Computed values

Compound  Case  Functional  Remark  Isotropic ¹¹⁵In HFCC [MHz]  Smallest-magnitude principal value of the ¹¹⁵In hyperfine tensor [MHz]  Principal ¹¹⁵In hyperfine coupling constant of intermediate magnitude [MHz]  ¹¹⁵In hyperfine coupling tensor principal component (largest in magnitude) [MHz]
InGaZnO4 in the amorphous state  In atom (neighbours O at 2.10, 2.11, 2.13, 2.17 and 2.21 Å; nearest metal Zn at 3.16 Å; 5.15 Å from the defect) at an O vacancy holding one H (charge 0; as H on metal; the missing O was bonded to 1 In, 1 Ga and 1 Zn; nearest metals In at 1.9 Å, Zn at 2.0 Å, Ga at 2.3 Å, In at 2.8 Å and In at 3.5 Å)  DFT-r2SCAN  not checked against measurements; a learned potential made the glass; it may ionize in a larger cell; this method's Ga and In couplings were 30 to 70% too small in two measured radicals; the isotropic part lacks core polarization; this form is never the stable one in HSE06  213  211  211  216